Relaxed structures from a DFT study of Bi on Ge's site next to S on Ge's site in Ge (Fd-3m)

They can include metastable forms and reference structures, such as a clean host or a free molecule. Learned potentials proposed many of the starting structures, and made any amorphous part.

A periodic cell (BiGe214S, net moment 1 μB), relaxed in HSE06:
216
Lattice="-16.9712 0.0001 0 -0.0001 16.9732 0 0 0 -16.9735" pbc="T T T"
Bi -1.862 9.385 -16.526
Ge -16.258 0.718 -16.264
Ge -10.581 0.729 -16.264
Ge -4.959 0.719 -16.264
Ge -13.419 3.528 -16.267
Ge -7.785 3.54 -16.264
Ge -2.121 3.533 -16.266
Ge -10.612 6.369 -16.268
Ge -13.441 9.185 -16.288
Ge -7.782 9.196 -16.264
Ge -10.608 12.024 -16.267
Ge -13.366 14.924 -16.26
Ge -7.783 14.857 -16.268
Ge -2.131 14.904 -16.257
Ge -16.25 6.331 -16.245
Ge -4.98 6.332 -16.243
Ge -4.97 12.016 -16.233
Ge -16.203 12.23 -16.249
Ge -9.2 4.955 -14.851
Ge -12.03 7.783 -14.854
Ge -14.909 10.583 -14.907
Ge -12.02 13.442 -14.855
Ge -14.843 16.277 -14.852
Ge -9.195 16.266 -14.851
Ge -12.014 2.118 -14.85
Ge -6.376 2.125 -14.848
Ge -0.707 2.124 -14.848
Ge -14.832 4.926 -14.845
Ge -3.544 4.931 -14.844
Ge -0.691 7.694 -14.791
Ge -6.378 7.776 -14.846
Ge -9.196 10.61 -14.85
Ge -3.578 10.6 -14.809
Ge -6.38 13.449 -14.843
Ge -0.77 13.472 -14.822
Ge -3.552 16.292 -14.836
Ge -13.476 12.019 -13.481
Ge -13.434 0.713 -13.432
Ge -7.784 0.706 -13.434
Ge -2.124 0.719 -13.428
Ge -16.262 3.532 -13.43
Ge -10.609 3.539 -13.435
Ge -4.96 3.529 -13.428
Ge -2.144 6.332 -13.407
Ge -13.436 6.364 -13.437
Ge -7.789 6.365 -13.431
Ge -16.276 9.173 -13.431
Ge -10.614 9.195 -13.44
Ge -4.974 9.179 -13.413
Ge -7.785 12.023 -13.431
Ge -2.155 12.016 -13.417
Ge -10.607 14.849 -13.433
Ge -16.262 14.858 -13.437
Ge -4.956 14.856 -13.432
Ge -14.847 2.122 -12.016
Ge -9.195 2.124 -12.021
Ge -3.539 2.125 -12.011
Ge -0.706 4.942 -12.011
Ge -12.02 4.954 -12.021
Ge -6.369 4.954 -12.018
Ge -14.84 7.785 -12.018
Ge -9.2 7.784 -12.019
Ge -3.542 7.776 -12.009
Ge -12.041 10.615 -12.046
Ge -6.376 10.608 -12.011
Ge -0.711 10.607 -12.025
Ge -14.855 13.433 -12.03
Ge -9.195 13.439 -12.017
Ge -3.544 13.449 -12.007
Ge -12.02 16.267 -12.024
Ge -6.369 16.27 -12.018
Ge -0.709 16.27 -12.024
Ge -16.26 0.703 -10.61
Ge -10.608 0.71 -10.608
Ge -4.953 0.706 -10.603
Ge -13.435 3.542 -10.607
Ge -7.781 3.537 -10.606
Ge -2.124 3.54 -10.602
Ge -16.265 6.372 -10.609
Ge -10.61 6.368 -10.605
Ge -4.956 6.365 -10.598
Ge -13.432 9.201 -10.607
Ge -7.787 9.196 -10.6
Ge -2.123 9.196 -10.605
Ge -16.267 12.021 -10.61
Ge -10.618 12.023 -10.615
Ge -4.957 12.023 -10.602
Ge -13.434 14.848 -10.617
Ge -7.782 14.853 -10.605
Ge -2.12 14.857 -10.604
Ge -12.021 2.125 -9.194
Ge -6.366 2.124 -9.192
Ge -0.704 2.126 -9.211
Ge -14.848 4.959 -9.197
Ge -9.194 4.953 -9.193
Ge -3.537 4.955 -9.186
Ge -12.02 7.786 -9.193
Ge -6.369 7.784 -9.186
Ge -0.707 7.783 -9.191
Ge -14.85 10.611 -9.193
Ge -9.196 10.612 -9.191
Ge -3.538 10.61 -9.191
Ge -12.024 13.438 -9.195
Ge -6.37 13.439 -9.191
Ge -0.707 13.438 -9.194
Ge -14.846 16.261 -9.199
Ge -9.194 16.269 -9.193
Ge -3.536 16.266 -9.192
Ge -13.432 0.705 -7.784
Ge -7.779 0.71 -7.779
Ge -2.124 0.729 -7.805
Ge -16.261 3.533 -7.797
Ge -10.608 3.539 -7.779
Ge -4.952 3.539 -7.777
Ge -13.438 6.373 -7.78
Ge -7.782 6.368 -7.777
Ge -2.12 6.369 -7.775
Ge -16.262 9.197 -7.776
Ge -10.606 9.199 -7.78
Ge -4.947 9.195 -7.773
Ge -13.436 12.027 -7.778
Ge -7.772 12.023 -7.768
Ge -2.121 12.024 -7.778
Ge -4.954 14.848 -7.78
Ge -16.26 14.852 -7.782
Ge -10.605 14.851 -7.781
Ge -14.841 2.132 -6.377
Ge -9.192 2.125 -6.365
Ge -3.538 2.118 -6.373
Ge -0.703 4.938 -6.381
Ge -12.018 4.961 -6.368
Ge -6.366 4.954 -6.366
Ge -14.848 7.784 -6.36
Ge -9.194 7.786 -6.366
Ge -3.534 7.783 -6.356
Ge -12.018 10.611 -6.368
Ge -0.703 10.615 -6.362
Ge -14.851 13.436 -6.359
Ge -9.191 13.438 -6.363
Ge -3.533 13.442 -6.366
Ge -12.019 16.265 -6.367
Ge -6.363 16.267 -6.367
Ge -0.695 16.312 -6.408
Ge -6.342 10.615 -6.345
Ge -16.257 0.727 -4.964
Ge -10.602 0.705 -4.954
Ge -4.956 0.713 -4.952
Ge -13.429 3.543 -4.957
Ge -7.78 3.542 -4.951
Ge -2.121 3.528 -4.967
Ge -16.262 6.349 -4.965
Ge -13.433 9.204 -4.953
Ge -7.78 9.201 -4.954
Ge -10.609 12.026 -4.95
Ge -7.77 14.848 -4.953
Ge -13.435 14.856 -4.951
Ge -2.127 14.924 -5.02
Ge -10.606 6.373 -4.949
Ge -4.951 6.364 -4.95
Ge -2.1 9.185 -4.946
Ge -16.262 12.021 -4.938
Ge -4.907 12.019 -4.91
Ge -3.542 4.926 -3.554
Ge -0.695 13.55 -3.626
Ge -12.009 2.132 -3.545
Ge -6.371 2.122 -3.539
Ge -0.705 2.128 -3.543
Ge -14.846 4.949 -3.54
Ge -9.189 4.959 -3.538
Ge -0.713 7.739 -3.542
Ge -12.026 7.784 -3.538
Ge -6.369 7.785 -3.545
Ge -14.865 10.576 -3.521
Ge -9.194 10.611 -3.536
Ge -3.48 10.583 -3.477
Ge -12.028 13.436 -3.535
Ge -6.357 13.433 -3.531
Ge -14.838 16.296 -3.548
Ge -9.188 16.261 -3.54
Ge -3.535 16.276 -3.543
Ge -2.138 12.229 -2.183
Ge -13.422 0.727 -2.129
Ge -7.777 0.703 -2.125
Ge -2.123 0.718 -2.127
Ge -16.263 3.539 -2.123
Ge -10.59 3.533 -2.125
Ge -4.958 3.532 -2.124
Ge -13.422 6.349 -2.124
Ge -2.142 6.331 -2.136
Ge -7.777 6.372 -2.121
Ge -16.271 9.129 -2.115
Ge -10.61 9.197 -2.124
Ge -4.956 9.173 -2.11
Ge -13.448 12.021 -2.124
Ge -7.777 12.021 -2.119
Ge -16.25 14.889 -2.136
Ge -10.605 14.852 -2.126
Ge -4.95 14.858 -2.124
S -0.153 11.476 -1.26
Ge -14.843 2.128 -0.709
Ge -9.176 2.126 -0.711
Ge -3.54 2.124 -0.708
Ge -12.005 4.938 -0.711
Ge -6.376 4.942 -0.708
Ge -0.708 4.948 -0.706
Ge -14.844 7.739 -0.701
Ge -3.596 7.694 -0.723
Ge -9.196 7.784 -0.707
Ge -12.024 10.615 -0.712
Ge -6.362 10.607 -0.703
Ge -9.193 13.438 -0.708
Ge -14.76 13.55 -0.72
Ge -11.978 16.312 -0.72
Ge -6.364 16.27 -0.706
Ge -0.7 16.287 -0.715
Ge -3.566 13.472 -0.645
